PBEsol ΔSCF on r²SCAN geometries run on m-HfO2(001) between two TaN(001) contacts, Ta atom (bonded to 6 N at 2.13 to 2.47 Å; 2.1 Å into the electrode from the electrode's outer plane) in a stack (remark: atoms' shifts narrowly missed their lab check; one small model of the interface; the stack has a lower, rebuilt form) finished: Ta 4f XPS binding energy difference (solid vs. Fermi level minus gas-phase TaF5 vs. vacuum level) = -11.66 eV, Ta 4f binding energy shift relative to the average peak position in the electrode interior = -0.15 eV, initial-state shift ΔE_B of the Ta 4f level relative to its mean in the interior of the electrode = -0.20 eV, screening part of the Ta 4f XPS chemical shift, measured from the mean peak position inside the electrode = 0.05 eV